DFT results

diffusion of the pair of substitutional Si and a vacancy on Rh sites along the Σ3 (111)[1-10] symmetric tilt grain boundary in CsCl-type RhAl; r²SCAN (remark: not checked against measurements); segregation energy of the defect from the RhAl lattice interior (negative = trapped at the boundary) -2.98 eV